{"formula": "α-cristobalite SiO2(101) with 4.9 single silanols per nm²", "case": "C atom (in C9H17N2O3Zr; bonded to 3 H and N; one of 4 alike) of the adsorbed product of the step O-Zr(C5H5)(NMe2)2* + O3 → O-Zr(NMe2)2(C5H5O3)* (earlier: ZrCp(NMe2)3 binds at O-H and loses NMe2 as HNMe2), coverage 0.61 per nm²", "xc": "r2SCAN ΔSCF on r2SCAN+rVV10 geometries", "remark": "its lab check passed, but had no case like this; the product may have lower forms", "BE(C 1s) relative to E_vac of the surface prior to adsorption (single-line experimental calibration) [eV]": 290.83}
{"formula": "alpha-Al2O3", "case": "Ga-on-Al substitution adjacent to a La-on-Al substitution, charge +2, spin 1, about C1 symmetry, nucleus: La with 10 O at 2.14 to 3.01 Å, part of the defect, 4.19 Å from the atom with the most spin", "xc": "DD-PBE0 on HSE06 geometries", "atomic spin population (Voronoi partitioning) [electrons]": 0.037}
{"formula": "SiF4 on the Si-terminated PtSi(011) surface (axes b < a < c) with a precoverage of 10.1 Si per nm²", "case": "slab cell with a surface area of 1.58 nm²", "xc": "rev-vdW-DF2", "remark": "this method missed its lab check on clean surfaces", "Ead (negative = bound) [eV]": -0.24, "adsorption energy difference from the bare surface (positive if weaker) [eV]": -0.02}
{"formula": "bare Cu(111)", "case": "band of the bend of CH bonded to two C and Ru (the 2nd highest in wavenumber of 6 such; one mode per cell) at the reacting site after the step RuCp2 → Ru(C5H5)* + C5H5*, 0.9 nm² cell", "xc": "r2SCAN+rVV10", "remark": "not checked against measurements; the product may have lower forms", "IR intensity per cell with the field normal to the surface [km/mol]": 0.0}
{"formula": "unsaturated Ga bond with As_2O back-bonds near the interface of Al2O3 on cation-terminated In0.5Ga0.5As(001)", "case": "0.5 Å into the In0.5Ga0.5As from interface 1, the upper cation-terminated (001) face of In0.5Ga0.5As against Al2O3, total charge 0, reaction: Ga• + HF → Ga-F + H", "xc": "RPBE", "remark": "one path at one site in one model; the released atom ends up bonded, not free; an end point may not be fully relaxed; more than one step, with one saddle converged; the path dips below its start; the reactants have a lower arrangement; not checked against measurements", "energy barrier from the initial state to the transition state [eV]": 0.72}
{"formula": "initially bare 4H-SiC(11-20), after adsorbing 14.9 Cl per nm²", "case": "1.07 nm² cell", "xc": "r2SCAN+rVV10", "remark": "a rebuilt layer, which a real surface needn't reach; this method missed its lab check on level shifts", "HOMO level of the slab's upper half relative to vacuum [eV]": -6.26, "conduction band minimum of the slab's upper half relative to vacuum [eV]": -4.14}
{"formula": "zinc-blende TeZn", "case": "tellurium–zinc divacancy, most favourable atomic arrangement for each defect charge", "xc": "DD-r2SCAN", "remark": "not checked against measurements", "relaxation volume (charge state -2, electron reservoir at the VBM) [Å3]": -32.0, "relaxation volume for q = -2, EF at the CBM [Å3]": -65.8, "lower bound over defect orientations of the formation energy change per unit tensile biaxial strain in the (001) plane, charge -2, Fermi level at VBM [meV/%]": 68, "biaxial strain coefficient of the defect formation energy ((001) plane, tensile positive), highest value over all orientations, charge state -2, Fermi energy at the valence-band edge [meV/%]": 141, "strain derivative of the defect formation energy for uniaxial stress along [110] (tensile strain positive), charge state -2, EF at the VBM, minimum over defect orientations [meV/%]": 29, "max ∂E_form/∂ε for [110] uniaxial stress, tension positive, maximum taken over orientations, charge state q = -2, εF = VBM [meV/%]": 103}
{"formula": "manganese at the Σ7 twist grain boundary on the (0001) plane of hcp ruthenium", "case": "Ru-site substitution, solute areal density 2.26 nm⁻²", "xc": "r2SCAN + Landauer transport", "remark": "this method missed its lab check on pure metals' clean boundaries; the functionals differ widely on the added resistance; what a magnetic solute adds depends strongly on the functional; may not be converged", "spin-up areal resistance [fΩ m²]": 1.40, "spin-down RA product [fΩ m²]": 1.51}
{"formula": "pristine TiN(100)", "case": "ordered monolayer of the thiol C12H23F3S (R-SH → RS* + ½ H2, R = 12,12,12-trifluorododecyl), coverage 3.2 molecules nm⁻², 2 per surface cell", "xc": "rev-vdW-DF2", "remark": "not checked against measurements", "reaction energy per molecule relative to the uncoated surface and gas-phase molecules (negative = favorable) [eV]": -2.10, "reaction energy per unit area relative to the uncoated surface and gas-phase molecules (negative = favorable) [eV/nm²]": -6.7, "work function Φ of the uncoated substrate [eV]": 3.18}
{"formula": "β-Si3N4(0001) with NH2 and NH coverages of 6.0 and 6.0 nm⁻²", "case": "band of the C-C stretch of CH bonded to two C and Ru (mixed with the bend of CH bonded to two C and Ru; 2 modes per cell) at the reacting site after the step N-H* + Ru(EtCp)(dmpd) → N-Ru(EtCp)* + Hdmpd (dmpd = 2,4-dimethylpentadienyl), 1.5 nm² per periodic cell", "xc": "PBEsol", "remark": "not checked against measurements; the product may have lower forms; rough, from few k-points", "IR intensity per cell summed over both in-plane directions [km/mol]": 4.0}
{"formula": "gaseous Te(iPr)F", "case": "name: fluoro(isopropyl)tellurium", "xc": "binary-encounter-Bethe (BEB) theory on Hartree-Fock orbitals with an ωB97M-V threshold", "remark": "this method missed its lab check", "σ_max (total electron-impact ionization) [Å²]": 13.3}
{"formula": "a regular O atom (as a self-trapping site) near the interface of amorphous Al2O3 on amorphous InGa3Zn2O8", "case": "3.8 Å into the amorphous Al2O3 from interface 2, at a site bonded to 2 Al, Fermi level at the VBM of amorphous InGa3Zn2O8", "xc": "r2SCAN", "remark": "one site in one model; not checked against measurements", "energy to form charge state +1 from the neutral as-built site [eV]": -0.11, "energy to form charge state 0 from the neutral as-built site [eV]": 0.00}
{"formula": "amorphous phase of In-Ga-Zn-O with 10:1:1 cation stoichiometry", "case": "O atom (bonded to 3 In; 3.29 Å from the defect) at an O vacancy (charge 0; the missing O was bonded to 4 In; nearest metals In at 1.7 Å, In at 2.0 Å, In at 2.5 Å, In at 2.9 Å and Zn at 3.7 Å)", "xc": "LAK on r2SCAN geometries", "remark": "such values missed their lab check; a learned potential made the glass; the sign means little, as η is near 1", "C_Q(¹⁷O) [MHz]": -2.47}
{"formula": "indium zinc oxide (amorphous, 2 In per 1 Zn)", "case": "In atom (neighbours O at 2.08, 2.08, 2.09, 2.21 and 2.25 Å; nearest metal In at 3.14 Å; 2.89 Å from the defect) at interstitial H (charge +1; as a hydroxyl; nearest metals Zn at 2.4 Å, In at 2.6 Å, Zn at 2.8 Å, In at 2.9 Å and In at 2.9 Å)", "xc": "LAK ΔSCF on r2SCAN geometries", "remark": "not checked against measurements; a learned potential made the glass; without the cell's charged background, about 0.2 eV higher per unit of positive charge", "core-electron binding energy shift ΔCEBE of In 3d from the In mean in the defect-free film [eV]": 0.27}
{"formula": "gallium zinc oxide (amorphous, 1 Ga per 5 Zn)", "case": "O atom (bonded to 2 Ga and 1 Zn; 2.72 Å from the defect) at an O vacancy holding two H (charge 0; as two H on metals; the missing O was bonded to 2 Ga and 1 Zn; nearest metals Ga at 1.8 Å, Zn at 2.0 Å, Ga at 2.8 Å, Zn at 3.2 Å and Zn at 3.3 Å)", "xc": "r2SCAN", "remark": "not checked against measurements; a learned potential made the glass; includes a lasting rearrangement of the glass; with the core hole its sign may differ", "O 1s binding energy shift without final-state effects, relative to the O average in the defect-free film [eV]": 0.26, "initial-state O 1s core-level shift (CLS) from the same atom's binding energy in the pristine structure [eV]": 0.24}
{"formula": "gaseous Ga(NCO)", "case": "name: (isocyanato)gallium", "xc": "G0W0@ωB97X-D3(BJ)//ωB97X-D3(BJ)", "remark": "not checked against measurements", "BE of occupied level 8 (levels counted from the highest, degeneracies grouped) [eV]": 33.3}
{"formula": "monoclinic HfO2", "sg": "No. 14", "case": "In-on-Hf substitution adjacent to a Li interstitial, charge +1, spin 1/2, about C1 symmetry, nucleus: Hf with 7 O at 2.05 to 2.24 Å, 3.56 Å from the atom with the most spin", "xc": "r2SCAN on HSE06 geometries", "remark": "the isotropic part lacks core polarization", "A_iso(¹⁷⁷Hf) [MHz]": -11.9, "¹⁷⁷Hf anisotropic hyperfine parameter b (A∥ = a + 2b) [MHz]": -0.40}
{"formula": "amorphous Ga2O3", "case": "O atom (bonded to 3 Ga at 1.82 to 2.09 Å) (the higher in coupling of 2 such), defect-free, quenched sample 6", "xc": "r2SCAN", "remark": "such values missed their lab check; a learned potential made the glass", "C_Q(¹⁷O) [MHz]": 5.61, "EFG asymmetry parameter η": 0.33}
{"formula": "Al3Sc", "sg": "No. 221", "case": "free-standing 3.07 nm thick (111) film, slab of 13 atomic layers, ordered F adlayer (3.5 atoms/nm²) on the top surface", "xc": "r2SCAN", "density of states at the Fermi energy per conductor atom [states/(eV atom)]": 0.327}
{"formula": "reaction Ni(CH2CHCH2)(Cp)* → Ni(Cp)* + CH2CHCH2* on Ni-terminated δ-Ni2Si(100) (axes b < a < c) precovered with 22.9 Ni per nm²", "case": "slab cell with a surface area of 1.05 nm²", "xc": "RPBE//rev-vdW-DF2", "remark": "the barrier may be too high, as the path starts above the reactants' lowest state; the program warned about an electronic state; no saddle was found on the path", "highest energy on the proposed pathway, relative to the vapour-phase reactant [eV]": -1.39}
{"formula": "uncovered (111) face of iridium", "case": "C atom (in C2H6N; bonded to 3 H and N; one of 4 alike) of the adsorbed product of the step Ti(NMe2)3* → Ti(NMe2)2* + NMe2* (earlier: Ti(NMe2)4 dissociates at its bond to NMe2), adsorbate coverage of 0.98 per nm²", "xc": "RPBE ΔSCF on r2SCAN+rVV10 geometries", "remark": "its lab check passed, but had no case like this; the product may have lower forms", "C 1s core-level binding energy relative to EF (calibrated against one experimental peak) [eV]": 284.86}
{"formula": "a Ge dangling bond (backed by two Si and one Ge) near the interface of SiO2 on relaxed Si0.5Ge0.5(001)", "case": "0.5 Å into the Si0.5Ge0.5 from interface 2, total charge 0, reaction: Ge-H + H′2 → Ge-H′ + HH′", "xc": "RPBE", "remark": "one path at one site in one model; the same calculation in HSE06 missed its lab check", "EIS − [E(neutral passivated site) + E(H2, gas)] [eV]": 0.61, "energy of the transition state with respect to a lone neutral passivated site and a free H2 molecule [eV]": 2.53, "energy of the final state with respect to the neutral passivated site alone and a free H2 molecule [eV]": 0.61}
{"formula": "the reaction MoO2(acac)2* → MoO2(acac)* + acac* on Mo(321) precovered with 9.0 NH per nm²", "case": "1.67 nm² cell, acac: acetylacetonate", "xc": "r2SCAN+rVV10//rev-vdW-DF2", "remark": "the same calculation in rev-vdW-DF2 missed its lab check on clean surfaces' barriers; the barrier may be far too high, as the path may not begin at the reactant's lowest pose; the surface itself rearranges; the layer rearranges into a higher form than its reference, and a lower one may exist; the search may have missed a lower arrangement of the layer; any barrier to entering the layer is left out; only an estimate, as no saddle converged", "energy of the activated complex relative to the reactant in the gas phase [eV]": -3.00}
{"formula": "gas-phase reaction TaCl5 + CH3CH2OH → Ta(CH3CH2O)Cl4 + HCl", "xc": "ωB97M-V//ωB97X-D3(BJ)", "Eckart tunnelling correction κ for the highest-energy TS at 100 °C": 1, "Eckart tunnelling correction κ for the highest-energy TS at 200 °C": 1, "Eckart tunnelling correction κ for the highest-energy TS at 300 °C": 1, "Eckart tunnelling correction κ for the highest-energy TS at 400 °C": 1}